monoclinic HfO2 in P21/c, diffusion of interstitial As, path: the lowest for long-range travel within one plane, charge -1 by DFT-HSE06 (remark: not checked against measurements) => lowest principal value of the saddle's elastic dipole less the ground state's orientation average (positive if it expands the crystal) 3.3 eV, middle principal value of the saddle's elastic dipole less the ground state's orientation average (positive if it expands the crystal) 14.9 eV, highest principal value of the saddle's elastic dipole less the ground state's orientation average (positive if it expands the crystal) 34.8 eV
3C-SiC in F-43m, diffusion of interstitial Na, path: the lowest for long-range travel, charge +1 by DFT-r2SCAN (remark: not checked against measurements) => lowest principal value of the saddle's elastic dipole less the ground state's orientation average (positive if it expands the crystal) -15.4 eV, middle principal value of the saddle's elastic dipole less the ground state's orientation average (positive if it expands the crystal) 9.8 eV, highest principal value of the saddle's elastic dipole less the ground state's orientation average (positive if it expands the crystal) 9.8 eV
bixbyite In2O3 in Ia-3, Be migration by the vacancy mechanism, path: the lowest for long-range travel, on In's site, paired with a vacancy of In, charge -4 by DFT-HSE06 (remark: the pair may not be bound; a rival form or path lies close; not checked against measurements) => lowest principal value of the saddle's elastic dipole less the ground state's orientation average (positive if it expands the crystal) -3.6 eV, middle principal value of the saddle's elastic dipole less the ground state's orientation average (positive if it expands the crystal) -0.4 eV, highest principal value of the saddle's elastic dipole less the ground state's orientation average (positive if it expands the crystal) 9.5 eV
diamond-cubic Ge in Fd-3m, diffusion of interstitial Cr, path: the lowest for long-range travel, charge +1 by DFT-r2SCAN (remark: this method missed its lab check) => lowest principal value of the saddle's elastic dipole less the ground state's orientation average (positive if it expands the crystal) 0.9 eV, middle principal value of the saddle's elastic dipole less the ground state's orientation average (positive if it expands the crystal) 3.3 eV, highest principal value of the saddle's elastic dipole less the ground state's orientation average (positive if it expands the crystal) 3.3 eV
zinc-blende Si0.5Ge0.5, diffusion of interstitial H, an ordered alloy, path: the lowest for long-range travel, charge -1 by DFT-PBEsol (remark: not checked against measurements) => lowest principal value of the saddle's elastic dipole less the ground state's orientation average (positive if it expands the crystal) -4.8 eV, middle principal value of the saddle's elastic dipole less the ground state's orientation average (positive if it expands the crystal) 2.7 eV, highest principal value of the saddle's elastic dipole less the ground state's orientation average (positive if it expands the crystal) 2.7 eV
quartz-type GeO2, diffusion of interstitial C, path: the lowest for long-range travel along one line, charge 0 by DFT-PBEsol (remark: a rival form or path lies close; not checked against measurements) => lowest principal value of the saddle's elastic dipole less the ground state's orientation average (positive if it expands the crystal) -12.4 eV, middle principal value of the saddle's elastic dipole less the ground state's orientation average (positive if it expands the crystal) 3.5 eV, highest principal value of the saddle's elastic dipole less the ground state's orientation average (positive if it expands the crystal) 6.0 eV
baddeleyite (ZrO2), diffusion of interstitial Ni, path: the lowest for long-range travel within one plane, charge 0 by DFT-r2SCAN (remark: not checked against measurements) => lowest principal value of the saddle's elastic dipole less the ground state's orientation average (positive if it expands the crystal) 0.1 eV, middle principal value of the saddle's elastic dipole less the ground state's orientation average (positive if it expands the crystal) 12.7 eV, highest principal value of the saddle's elastic dipole less the ground state's orientation average (positive if it expands the crystal) 13.2 eV
α-Al2O3 in R-3c, Ge migration by the vacancy mechanism, path: the lowest for long-range travel within one plane, on Al's site, paired with a vacancy of Al, charge -2 by DFT-PBEsol (remark: a rival form or path lies close; not checked against measurements) => lowest principal value of the saddle's elastic dipole less the ground state's orientation average (positive if it expands the crystal) -10.1 eV, middle principal value of the saddle's elastic dipole less the ground state's orientation average (positive if it expands the crystal) -0.5 eV, highest principal value of the saddle's elastic dipole less the ground state's orientation average (positive if it expands the crystal) 18.8 eV